First-principles data

## gas-phase ion-pair production with cation rearrangement (e⁻ + GeOBr2 → GeOBr⁺ + Br⁻ + e⁻)
CCSD(T)//ωB97X-D3(BJ) results
remark: not checked against measurements
thermochemical threshold energy at 0 K: 8.41 eV

## Cl-loss channel forming PbCl2⁻ in DEA to gaseous PbCl3
CCSD(T)//ωB97X-D3(BJ) results
remark: not checked against measurements
thermochemical threshold energy at 0 K: -0.79 eV

## gas-phase electron-impact dissociative ionization e + InF2(NH2) → InF2⁺ + NH2 + 2e
CCSD(T)//ωB97X-D3(BJ) results
remark: not checked against measurements
thermochemical threshold energy at 0 K: 11.96 eV

## gas-phase ion-pair formation e⁻ + Ta(NtBu)(OH) → Ta(NtBu)⁺ + OH⁻ + e⁻
PBE0-D3(BJ)//ωB97X-D3(BJ) results
remark: not checked against measurements; a ground state's spin is unsure
thermochemical threshold energy at 0 K: 10.27 eV

## F-loss channel forming MoFCl⁻ in DEA to gaseous MoF2Cl
ωB97M-V//ωB97X-D3(BJ) results
remark: not checked against measurements
thermochemical threshold energy at 0 K: 3.49 eV

## gas-phase dissociative ionization e⁻ + ZrCl(NMe2)2 → ZrCl(NMe2) + NMe2⁺ + 2 e⁻
PBE0-D3(BJ)//ωB97X-D3(BJ) results
remark: not checked against measurements; a ground state's spin is unsure; the ion is taken intact, though it has a lower isomer
thermochemical threshold energy at 0 K: 12.59 eV

## gas-phase dissociative ionization e⁻ + AlMe(SiH3) → AlMe⁺ + SiH3 + 2 e⁻
B2GP-PLYP-D3(BJ)//ωB97X-D3(BJ) results
remark: not checked against measurements
thermochemical threshold energy at 0 K: 9.14 eV

## the gas-phase dissociative electron attachment e⁻ + CHF2CF2CH2F → CH2FCF2⁻ (as loosely held pieces) + CHF2, parent molecule: 1,1,2,2,3-pentafluoropropane
PBE0-D3(BJ)//ωB97X-D3(BJ) results
remark: not checked against measurements
thermochemical threshold energy at 0 K: 1.69 eV

## polar dissociation of an isolated HCOOH molecule to HOCH⁺ and O⁻ by electron impact, parent molecule: formic acid
PBE0-D3(BJ)//ωB97X-D3(BJ) results
remark: not checked against measurements
thermochemical threshold energy at 0 K: 14.95 eV

## the gas-phase dissociative ionization e⁻ + TaHF2 → TaHF + F⁺ + 2 e⁻
CCSD(T)//ωB97X-D3(BJ) results
remark: not checked against measurements; a ground state's spin is unsure
thermochemical threshold energy at 0 K: 24.26 eV

## gas-phase dissociative ionization e⁻ + SiEtCl2 → SiEtCl⁺ + Cl + 2 e⁻
PBE0-D3(BJ)//ωB97X-D3(BJ) results
remark: not checked against measurements
thermochemical threshold energy at 0 K: 11.75 eV

## gas-phase dissociative electron attachment e⁻ + TiEt → Ti⁻ + C2H5
ωB97M-V//ωB97X-D3(BJ) results
remark: not checked against measurements
thermochemical threshold energy at 0 K: 1.75 eV

## gas-phase dissociative ionization e⁻ + AlH2(SiMe3) → AlH(SiMe3)⁺ + H + 2 e⁻
PBE0-D3(BJ)//ωB97X-D3(BJ) results
remark: not checked against measurements
thermochemical threshold energy at 0 K: 9.35 eV

## gas-phase dissociative ionization e⁻ + HfCp2Me2 → HfCp2Me + CH3⁺ + 2 e⁻
PBE0-D3(BJ)//ωB97X-D3(BJ) results
remark: not checked against measurements
thermochemical threshold energy at 0 K: 12.79 eV

## reaction MgCl(g) + e⁻ → Mg⁺(g) + Cl⁻(g) + e⁻
PBE0-D3(BJ)//ωB97X-D3(BJ) results
remark: not checked against measurements
thermochemical threshold energy at 0 K: 7.35 eV

## gas-phase dissociative ionization e⁻ + CoCl2(NMe3) → CoCl(NMe3)⁺ + Cl + 2 e⁻
B2GP-PLYP-D3(BJ)//ωB97X-D3(BJ) results
remark: not checked against measurements
thermochemical threshold energy at 0 K: 10.65 eV

## gas-phase ion-pair formation e⁻ + InH2(SMe) → InH(SMe)⁺ + H⁻ + e⁻
ωB97M-V//ωB97X-D3(BJ) results
remark: not checked against measurements
thermochemical threshold energy at 0 K: 8.94 eV

## the gas-phase dissociative ionization e⁻ + ZrCl4(AsH3) → ZrCl3(AsH3)⁺ + Cl + 2 e⁻
r2SCAN-D4//ωB97X-D3(BJ) results
remark: not checked against measurements
thermochemical threshold energy at 0 K: 11.19 eV

## electron-induced loss of a singly charged fluorine cation from gas-phase GeF(NH2)2 leaving neutral Ge(NH2)2 and 2 free electrons
B2GP-PLYP-D3(BJ)//ωB97X-D3(BJ) results
remark: not checked against measurements
thermochemical threshold energy at 0 K: 20.63 eV

## gas-phase ion-pair formation e⁻ + SiMe2(NiPr2) → SiMe2⁻ + NiPr2⁺ (rearranged) + e⁻
B2GP-PLYP-D3(BJ)//ωB97X-D3(BJ) results
remark: not checked against measurements
thermochemical threshold energy at 0 K: 7.49 eV

## the gas-phase ion-pair formation e⁻ + GaMe2(nPr) → GaMe(nPr)⁺ + CH3⁻ + e⁻
r2SCAN-D4//ωB97X-D3(BJ) results
remark: not checked against measurements
thermochemical threshold energy at 0 K: 8.92 eV

## fragmentation of gaseous Si(CF3)Cl into SiCl and CF3⁻ upon electron capture
B2GP-PLYP-D3(BJ)//ωB97X-D3(BJ) results
remark: not checked against measurements
thermochemical threshold energy at 0 K: 1.18 eV

## Br-loss channel forming MoOBr⁻ in DEA to gaseous MoOBr2
ωB97M-V//ωB97X-D3(BJ) results
remark: not checked against measurements; a ground state's spin is unsure
thermochemical threshold energy at 0 K: 2.16 eV

## Cl-loss channel forming Sn(NH2)2⁻ in DEA to gaseous SnCl(NH2)2
CCSD(T)//ωB97X-D3(BJ) results
remark: not checked against measurements
thermochemical threshold energy at 0 K: 1.89 eV